First-principles data

| Crystal | Case | Theory | Remark | Result |
|---|---|---|---|---|
| gallium nitride (GaN) | nearest-neighbor Mn_{Ga}–O_{N} pair, charge state +1, S = 2, approximately Cs symmetry | r2SCAN on HSE06 geometries | - | total spin population on the Ga atoms 0.10 electrons; total spin population on the Mn atoms 3.77 electrons; total spin population on the N atoms 0.04 electrons; total spin population on the O atoms 0.08 electrons |
| m-zirconia | nearest-neighbor Ga_{Zr}–Ga_{Zr} pair, q = -1, S = 1/2, approximately C1 symmetry | PBEsol on HSE06 geometries | this charge is never the stable one | total spin population on the Ga atoms -0.01 electrons; total spin population on the O atoms 1.02 electrons; total spin population on the Zr atoms -0.01 electrons |